Q: What does optB88-vdW give for the (010) surface of Fe2P2O7 [C2/m] (8.0 Å film)?
A: The max. atomic spin moment ms is 3.634 μ_B.

Task: estimate the r2SCAN result for La2FeMoCu2Al10 [C2] (remark: doubtful).
Answer: max. atomic spin moment ms 1.755 μ_B

Task: estimate the r²SCAN+rVV10 result for MnZnF4 [Pnc2, #30] (remark: not the ground state).
Answer: max. atomic spin moment ms 4.412 μ_B

Q: What does HSE06 give for a (001) film of Co2Ni (about 10 Å thick ({100} on the underlying cubic axes), with Rh for the outermost Co)?
A: The max. atomic spin moment ms is 2.180 μ_B.

Task: estimate the rVV10 result for FeWO4Cl [P4/nmm] (remark: not the ground state).
Answer: max. atomic spin moment ms 3.807 μ_B

Task: estimate the HSE06 result for the Cs2MnSnTe4(001) surface [Fddd, #70] (19.0 Å film).
Answer: max. atomic spin moment ms 4.538 μ_B

Q: What does HSEsol give for dicopper trioxide (Cu2O3) [Cmmm, #65]?
A: The max. atomic spin moment ms is 1.002 μ_B.

Task: estimate the r2SCAN result for Ba2UMnO6 [Fm-3m, #225].
Answer: max. atomic spin moment ms 4.385 μ_B

Task: estimate the HSE06 result for MnNi2S6 [C2/m, #12].
Answer: max. atomic spin moment ms 3.329 μ_B

Task: estimate the DD-RSH-CAM result for Rb3CrF6 [Fm-3m, #225].
Answer: max. atomic spin moment ms 2.650 μ_B

Q: What does HSE06 give for Pt_Zn in zinc aluminate spinel (1 in 4) (remark: doubtful: two programs disagree under PBEsol)?
A: The max. atomic spin moment ms is 1.207 μ_B.

Q: What does EV93 give for KH3Cu2S2O10 [C2/m]?
A: The max. atomic spin moment ms is 0.669 μ_B.